Simulation summary

At the PET-MAD-S 1.6 (machine-learned potential) level, LaTiNO2 in I212121 (+2% biaxial strain in the (001) plane) shows a strain energy of 10.87 meV per atom and a mean biaxial stress (tension positive) of 6.876 GPa.
At the DFT-r2SCAN level, Zr2WTi2C5 in R3m shows a formation energy from the elements of -0.81 eV per atom.